{"compound": "Au₄CoRu₄", "space_group": "I4/mmm", "method": "DFT (PBEsol)", "energy of formation [eV per atom]": 0.34}
{"compound": "Pt₃Zr₂Se₁₀", "space_group": "C2/m", "system": "nanosheet, 1-layer", "method": "r2SCAN+D3(BJ)", "energy of formation [eV per atom]": -0.77}
{"compound": "AlPt₂Co₃", "space_group": "P4/mmm", "method": "BLYP", "remark": "doubtful: it includes the strain energy of another functional's geometry", "energy of formation [eV per atom]": -0.16}
{"compound": "Ni₅Sc₄Ca", "space_group": "P4/mmm", "method": "BEEF-vdW", "remark": "doubtful: it includes the strain energy of another functional's geometry", "energy of formation [eV per atom]": -0.43}
{"compound": "MgSb₂F₈", "space_group": "C2/m", "method": "SCAN", "remark": "doubtful: it includes the strain energy of another functional's geometry", "energy of formation [eV per atom]": -2.84}
{"compound": "SnTiZr", "space_group": "P6̄2m", "method": "MACE-MPA-0 (machine-learned potential)", "energy of formation [eV per atom]": -0.43}
{"compound": "mu-phase Ni₇Ta₆", "method": "r2SCAN+rVV10", "energy of formation [eV per atom]": -0.26}
{"compound": "WAlSe4", "space_group": "C2/m", "method": "DFT-LDA", "energy of formation [eV per atom]": -0.48}